First-principles data

HfNiSi (space group F-43m), -2.25% biaxial strain in the (001) plane / GGA-PBE (remark: doubtful) / static dielectric constant: 24.1
AuNi2Sn (space group #225) / GGA-PBEsol / bulk modulus: 174 GPa
AlB3N4 (space group #25) / GGA-PBE / computed smallest direct gap: 2.638 eV
InN2Sc (space group #166), -3% axial strain in the [0001] direction / r²SCAN / lowest optical phonon at the zone centre (negative if imaginary): 150.4 cm⁻¹
GaS4V (space group #65) / GGA-PBEsol / lattice constant a: 7.873 Å / lattice constant b: 8.264 Å / density: 3.730 g/cm³ / mean distance to the nearest neighbour: 2.327 Å / longest distance from Ga to its first shell of neighbours: 2.555 Å
Ge2SbTa (space group #160) / DFT-LDA / computed band gap: 0.00 eV
anti-K2NiF4-type OP2Sr4, +4.5% biaxial strain parallel to (001) / PET-OMAD-S (machine-learned potential) / energy relative to the unstrained cell: 34.93 meV/atom / mean in-plane stress, positive in tension: 4.389 GPa
Ba2O6PbZr (space group #225) / GGA-PBEsol / electron effective mass: 0.35 m_e
Al2InN4Y (space group #10) / GGA-PBE / volume: 11.2 Å³/atom
Zr3SSe5, sheet / GGA-PBE / ionization potential: 5.68 eV
AuKMnS2 (space group #119) / PW91 (remark: not the ground state) / magnetic moment: 1.00 μB/atom
tin antimonide (space group #187) / rSCAN / density of states within about 0.2 eV of the Fermi level: 0.501 states/eV per atom
C2FeV2 (space group #58) / GGA-PBE / volume: 9.0 Å³/atom
NaOTl (space group #62), P = 8 GPa / GGA-PBE / volume: 15.9 Å³/atom
PtPdGeSi (space group P21/m) / PET-OMat-S (machine-learned potential) / formation energy: -0.53 eV/atom
Ag2Al4IrNi (space group #25) / DFT-LDA (remark: doubtful: it includes the strain energy of another functional's geometry) / formation energy: -0.42 eV/atom